DFT results

Formula & Space group & Method & net magnetic moment μ [μ_B/atom] \\
\hline
Ag₂CrFeO₄ & C2, no. 5 & PBE+U & 0.1 \\